DFT results

We ran HSE12 on the (001) surface of Gd2 S3 in Pnma (slab thickness = 7.5 Å) and found that its conduction band minimum below the vacuum level is 4.9 eV.
We ran HISS on the (010) surface of Ba5 Bi2 O2 in C2/m (slab thickness = 11.1 Å) and found that its conduction band minimum below the vacuum level is 2.0 eV.
We ran HSE06@PBE on a two-dimensional (2D) nanosheet of ordered GaSe₀.₇₅S₀.₂₅ in Cm (number of layers: 2) (remark: doubtful) and found that its conduction band minimum below the vacuum level is 3.6 eV.
We ran DFT (r2SCAN) on V substituting for Zr in a sheet of Hf2ZrS4Se2 (1 in 4) and found that its conduction band minimum below the vacuum level is 6.0 eV.
We ran DFT (r2SCAN) on the (101) surface of Br4 Co1 Cu2 in I4̄2m (slab thickness = 9.9 Å) and found that its conduction band minimum below the vacuum level is 4.6 eV.
We ran hybrid DFT (HSE06) on the (11-20) surface of Pb2CdSeTe2 in P3m1 (6.6 Å film) and found that its conduction band minimum below the vacuum level is 4.0 eV.
When the (010) surface of O3 Ti1 Zn1 in Cmc2₁ (slab thickness = 20.5 Å) is calculated with hybrid DFT (HSE06), the conduction band minimum below the vacuum level is 3.0 eV.
When the (111) surface of Mg2Si in Fm-3m (14.6 Å film) is calculated with DFT (PBEsol), the conduction band minimum below the vacuum level is 3.0 eV.
We ran SCAN on the (110) surface of antifluorite Li₂S in Fm3̄m (slab thickness = 22.1 Å) and found that its conduction band minimum below the vacuum level is 1.7 eV.
When the (001) surface of Br1 Sb1 Sr2 in I4₁/amd (slab thickness = 10.0 Å) is calculated with HISS+SOC, the conduction band minimum below the vacuum level is 2.3 eV.
We ran HISS on a (110) film of MgF2 (about 10 Å thick, with Cl for the outermost F) and found that its conduction band minimum below the vacuum level is 2.9 eV.
When the (110) surface of PbZrF6 in Cmme (9.3 Å film) is calculated with DFT (PBEsol), the conduction band minimum below the vacuum level is 3.2 eV.